Formula & System & Method & Remark & Passivation reaction energy (negative if exothermic) exchanging atoms with α-rhombohedral B and Ge (Fermi level at mid-gap of Si0.25Ge0.75) [eV] \\
\hline
Ge dangling bond (backed by two Si and one Ge) with B in place of the Ge near the interface of SiO2 on relaxed Si0.25Ge0.75(001) & 1.4 Å into the Si0.25Ge0.75 from interface 1 & DFT-r2SCAN & one site in one model; not checked against measurements & 0.57 \\